Simulation summary

- cubic LiMgPdSn (F4̄3m), In_Mg center, 12.5% In-doped: DFT-r2SCAN electronic density of states near the Fermi level (within about 0.4 eV) 0.241 states/eV per atom
- orthorhombic ordered Mo₀.₂₅W₀.₇₅Au₂ (Imm2): DFT-r2SCAN electronic density of states near the Fermi level (within about 0.4 eV) 0.718 states/eV per atom, alloy formation enthalpy from the Cmcm parent compounds MoAu₂ and WAu₂ -1.072 meV atom⁻¹
- trigonal TiSi₃TaC₅ (P3m1), W_Ta center, substituted fraction x = 1/4: DFT-r2SCAN electronic density of states near the Fermi level (within about 0.4 eV) 0.173 states/eV per atom
- W3VS7Te (P1), Ta substituting for W (next to 6 S), 1 in 6: HSEsol electronic density of states near the Fermi level (within about 0.4 eV) 0.258 states/eV per atom
- Ti2MoAl5 (P4/mmm), Nb substituting for Ti (site 2 of 2), 1 in 8: r2SCAN+SOC electronic density of states near the Fermi level (within about 0.4 eV) 0.602 states/eV per atom
- monoclinic Pt₂Ni₃CuAl₆ (Cm), Au_Pt center (next to 8 Al, 1 Cu, 4 Ni and 1 Pt), substituted fraction x = 1/6: DFT-r2SCAN electronic density of states near the Fermi level (within about 0.4 eV) 0.285 states/eV per atom
- orthorhombic MgRhSi₂ (Cmcm), Rh_Si⁰ center, 32-atom supercell: HSEsol electronic density of states near the Fermi level (within about 0.4 eV) 0.257 states/eV per atom
- tetragonal Ru₂NiGa₃ (P4/mmm): DFT-r2SCAN electronic density of states near the Fermi level (within about 0.4 eV) 0.552 states/eV per atom
- tetragonal Ti₂AlSn (P4/mmm): r2SCAN-L electronic density of states near the Fermi level (within about 0.4 eV) 0.737 states/eV per atom
- Nb2C (Pnma), Mn substituting for Nb (site 2 of 2), 1 in 16: DFT (LDA) electronic density of states near the Fermi level (within about 0.4 eV) 0.490 states/eV per atom, spin polarization ratio near the Fermi energy -0.66 %, cell spin magnetic moment 0.644 μB, maximum atom-resolved spin moment 0.749 μB
- tetragonal CaPd₆Bi (P4/mmm), Zr_Ca center, substituted fraction x = 1/4: DFT-HSE06 electronic density of states near the Fermi level (within about 0.4 eV) 0.248 states/eV per atom
- tetragonal RuSn₂ (I4/mcm), Os_Ru center, 12.5% Os-doped: MS-PBEl electronic density of states near the Fermi level (within about 0.4 eV) 0.652 states/eV per atom
- cubic Ir₇Ga (Fm3̄m), Ni_Ir center (next to 12 Ir), 3.57% Ni-doped: HISS electronic density of states near the Fermi level (within about 0.4 eV) 0.493 states/eV per atom
- tetragonal Ti₃Ir₄In (P4/mmm), Pb_In center, substituted fraction x = 1/4: HSE12s electronic density of states near the Fermi level (within about 0.4 eV) 0.384 states/eV per atom
- Ca5Bi3O12 (P-62m): WC electronic density of states near the Fermi level (within about 0.4 eV) 0.153 states/eV per atom
- tetragonal TiNbNi₂Si₄ (P4mm), V_Nb⁰ center, 32-atom supercell: DFT-HSE06 electronic density of states near the Fermi level (within about 0.4 eV) 0.458 states/eV per atom